Calculated properties

[rigid-ion Morse (force field)] Ba3SrSn4O12 [P-42m] (remark: doubtful: the cell and its end members may not have kept one structure): excess enthalpy over a mechanical mixture of I4/mcm SrSnO3 and I4/mcm BaSnO3 = 1.905 meV/atom